First-principles data

Q: What does DFT-r2SCAN give for Nb4Tc2O15 in P-1?
A: The energy of formation is -2.41 eV per atom.

Task: estimate the DFT-PBEsol result for CsFe2P4 in I4/mmm.
Answer: energy of formation -0.33 eV per atom

Q: What does DFT-r2SCAN give for FeSiTa in Pnma (nonmagnetic calculation)?
A: The energy of formation is -0.48 eV per atom.

Task: estimate the DFT-r2SCAN result for Fe₅Si₃ in P4/mmm.
Answer: energy of formation -0.16 eV per atom
Experiment gives Fe5Si3 (P63/mcm) a formation enthalpy of -245 kJ/mol (298 K).

Task: estimate the DFT-r2SCAN result for Ti5Ge in P21/m.
Answer: energy of formation -0.28 eV per atom

Task: estimate the DFT-r2SCAN result for TiRu3B2 in Pmc21.
Answer: energy of formation -0.49 eV per atom

Task: estimate the DFT-r2SCAN result for Mg₂O₄Zr in R3̄m.
Answer: energy of formation -3.16 eV per atom

Q: What does r2SCAN+U give for Hf₂NiO₆Sr in Cmcm?
A: The energy of formation is -3.20 eV per atom.

Q: What does DFT-r2SCAN give for Al₅Fe₂Ga₃ in Cm?
A: The energy of formation is -0.11 eV per atom.

Q: What does DFT-HSE06 give for O₅Ti₂V in Cc?
A: The energy of formation is -3.02 eV per atom.

Task: estimate the DFT-r2SCAN result for Al₄Mn₃Si₄W in P4/mmm.
Answer: energy of formation -0.26 eV per atom

Task: estimate the DFT-r2SCAN result for WZr in R3̄m.
Answer: energy of formation -0.07 eV per atom

Task: estimate the DFT-r2SCAN result for Al₂Ni₃O₈ in C2/m.
Answer: energy of formation -1.79 eV per atom

Q: What does DFT-r2SCAN give for CrIr₂ in I4/mmm?
A: The energy of formation is -0.18 eV per atom.

Task: estimate the r2SCAN+rVV10 result for RePdP2 in P21/c.
Answer: energy of formation -0.44 eV per atom

Task: estimate the DFT-r2SCAN result for Y2CoVN4 in P21/m.
Answer: energy of formation -1.17 eV per atom